Q: What does PET-MAD-S 1.6 (machine-learned potential) give for orthorhombic GaAl4As5 (space group Imm2, #44)?
A: The Voigt–Reuss–Hill shear modulus is 39.88 GPa, the Young's modulus E in the Hill approximation is 99.91 GPa, the Poisson's ratio from the Hill-averaged bulk and shear moduli is 0.252, the H_V (empirical estimate) is 6.023 GPa, the speed of sound (longitudinal, polycrystalline) is 5.485 km s⁻¹ and the aggregate shear-wave velocity V_S is 3.156 km s⁻¹.

Task: estimate the SevenNet-l3i5 (machine-learned potential) result for tetragonal CaRuRhP2 (space group I-4m2, #119).
Answer: Voigt–Reuss–Hill shear modulus 48.48 GPa, Young's modulus E in the Hill approximation 126.3 GPa, C11 232.1 GPa, C12 110.1 GPa, C13 66.03 GPa and C33 108.7 GPa

Task: estimate the MACE-MPA-0 (machine-learned potential) result for ScSb2 (space group I4/mcm).
Answer: Voigt–Reuss–Hill shear modulus 25.36 GPa, Young's modulus E in the Hill approximation 68.00 GPa, C11 122.6 GPa, C12 63.77 GPa, C13 61.77 GPa and C33 66.86 GPa

Task: estimate the MACE-MPA-0 (machine-learned potential) result for tetragonal BaCuGe3 (space group I4mm, #107).
Answer: Voigt–Reuss–Hill shear modulus 23.62 GPa, Young's modulus E in the Hill approximation 62.09 GPa, C11 83.59 GPa, C12 46.95 GPa, C13 38.70 GPa and C33 85.45 GPa

Q: What does PET-OMAD-S (machine-learned potential) give for rhombohedral KLaTe2 (space group R-3m, #166)?
A: The Voigt–Reuss–Hill shear modulus is 10.63 GPa, the Young's modulus E in the Hill approximation is 27.95 GPa, the Poisson's ratio from the Hill-averaged bulk and shear moduli is 0.315, the speed of sound (longitudinal, polycrystalline) is 2.871 km s⁻¹, the aggregate shear-wave velocity V_S is 1.493 km s⁻¹ and the θ_D^el is 148.3 K.

Q: What does GGA-PBEsol give for orthorhombic CaF2 (space group Pnnm, #58)?
A: The Voigt–Reuss–Hill shear modulus is 23.74 GPa, the Young's modulus E in the Hill approximation is 63.82 GPa, the energy relative to the fluorite phase is 64.27 meV/atom, the Poisson's ratio from the Hill-averaged bulk and shear moduli is 0.344 and the speed of sound (longitudinal, polycrystalline) is 6.021 km s⁻¹.
In the lab, CaF2 (Fm-3m) shows a longitudinal speed of sound of 6800 m/s. In the lab, CaF2 (cubic, Fm-3m) shows a shear modulus of 42 GPa (293 K, polycrystal average from single-crystal data), a Young's modulus of 108 GPa (293 K, polycrystal average from single-crystal data) and a Poisson's ratio of 0.29 (polycrystal, 293 K).

Task: estimate the MACE-MPA-0 (machine-learned potential) result for Ni4MgSb (space group C2/m) (remark: doubtful).
Answer: Voigt–Reuss–Hill shear modulus 30.30 GPa, Young's modulus E in the Hill approximation 84.37 GPa, Poisson's ratio from the Hill-averaged bulk and shear moduli 0.392, speed of sound (longitudinal, polycrystalline) 4.646 km s⁻¹, aggregate shear-wave velocity V_S 1.957 km s⁻¹ and θ_D^el 277.9 K

Task: estimate the PET-MAD-S 1.6 (machine-learned potential) result for cubic KSrHgP (space group F-43m, #216).
Answer: Voigt–Reuss–Hill shear modulus 18.26 GPa, Young's modulus E in the Hill approximation 46.33 GPa, C11 60.30 GPa, C12 19.94 GPa, C44 17.08 GPa and Poisson's ratio from the Hill-averaged bulk and shear moduli 0.269

Q: What does PET-OMat-S (machine-learned potential) give for tetragonal Rh2MgIn (space group P4/mmm, #123)?
A: The Voigt–Reuss–Hill shear modulus is 68.72 GPa, the Young's modulus E in the Hill approximation is 175.1 GPa, the C11 is 201.2 GPa, the C12 is 95.35 GPa, the C13 is 90.77 GPa and the C33 is 206.3 GPa.

Q: What does GGA-PBEsol give for LaScF6 (space group Fm-3m)?
A: The Voigt–Reuss–Hill shear modulus is 27.92 GPa, the Young's modulus E in the Hill approximation is 74.73 GPa, the C11 is 199.0 GPa, the C12 is 16.26 GPa and the C44 is 8.91 GPa.

Task: estimate the SOGGA result for tetragonal CsKIn2Pb2 (space group P4mm, #99).
Answer: Voigt–Reuss–Hill shear modulus 8.26 GPa, Young's modulus E in the Hill approximation 21.20 GPa, C11 37.56 GPa, C12 18.42 GPa, C13 8.89 GPa and C33 16.46 GPa

Task: estimate the HSE result for monoclinic CaCdAl8O14 (space group C2, #5).
Answer: Voigt–Reuss–Hill shear modulus 50.26 GPa, Young's modulus E in the Hill approximation 133.7 GPa, highest zone-center phonon frequency of the computed cell 933.9 cm⁻¹, energy relative to the composition-weighted average of CaAl4O7 and CdAl4O7 in their C2/c forms 1.997 meV/atom, Poisson's ratio from the Hill-averaged bulk and shear moduli 0.330 and speed of sound (longitudinal, polycrystalline) 7.708 km s⁻¹

Q: What does PET-OMat-S (machine-learned potential) give for rhombohedral Nb2V3Ni (space group R-3m, #166)?
A: The Voigt–Reuss–Hill shear modulus is 53.48 GPa, the Young's modulus E in the Hill approximation is 145.1 GPa, the C11 is 227.8 GPa, the C12 is 126.1 GPa, the C13 is 138.8 GPa and the C33 is 264.1 GPa.

Q: What does PET-OMAD-S (machine-learned potential) give for hexagonal BaCdGa (space group P63/mmc, #194)?
A: The Voigt–Reuss–Hill shear modulus is 12.63 GPa, the Young's modulus E in the Hill approximation is 32.93 GPa, the C11 is 66.51 GPa, the C12 is 22.13 GPa, the C13 is 26.98 GPa and the C33 is 22.86 GPa.

Task: estimate the PET-OMAD-S+D3(BJ) (machine-learned potential) result for tetragonal InGaAl2Sb4 (space group P-4m2, #115).
Answer: Voigt–Reuss–Hill shear modulus 24.70 GPa, Young's modulus E in the Hill approximation 64.02 GPa, C11 91.17 GPa, C12 23.22 GPa, C13 42.01 GPa and C33 73.87 GPa

Q: What does SevenNet-l3i5 (machine-learned potential) give for rhombohedral Ba3La4O9 (space group R32, #155)?
A: The Voigt–Reuss–Hill shear modulus is 32.54 GPa, the Young's modulus E in the Hill approximation is 86.66 GPa, the C11 is 143.2 GPa, the C12 is 74.50 GPa, the C13 is 48.00 GPa and the C33 is 146.0 GPa.